Computed values

Formula  Space group  System  Method  WF [eV]
(110) LiAg2Cd surface  Fm-3m, cubic  t_film = 4.6 Å  r2SCAN+D4  3.73
(11-20) SrPtAs surface  P6_3/mmc, hexagonal  t_film = 4.3 Å  DFT-PBE  3.51